Computed values

compound & system & method & remark & result \\
\hline
C on Ga's site with added H near the interface of Si3N4 on the polar faces of GaN & 5.7 Å into the GaN from interface 1, the Ga face, (0001), of GaN against Si3N4 & r2SCAN & one site in one model; the passivant doesn't stay bonded at the defect; the same calculation in HSE06 missed its lab check & thermodynamic charge transition level ε(+2/0) referenced to the GaN valence band maximum 1.69 eV \\
C_Ga defect near the Al$_{2}$O$_{3}$-on-GaN(0001) interface & 3.3 Å into the GaN from interface 1, the Ga face, (0001), of GaN against Al2O3 & HISS & one site in one model; one charge is only metastable; includes a wider rearrangement of the stack; involves a charge at which the stack's own anions bond to each other; an unsure charge correction; the same calculation in HSE06 missed its lab check & thermodynamic charge transition level ε(+5/+4) referenced to the GaN valence band maximum -0.03 eV \\
an N vacancy near the interface of SiO2 on GaN(1-100) & 6.2 Å into the GaN from interface 1, at a site bonded to 4 Ga & TASK & one site in one model; one charge is only metastable; the same calculation in HSE06 missed its lab check & thermodynamic charge transition level ε(+3/+1) referenced to the GaN valence band maximum -0.01 eV; thermodynamic charge transition level ε(+2/+1) referenced to the GaN valence band maximum -0.09 eV \\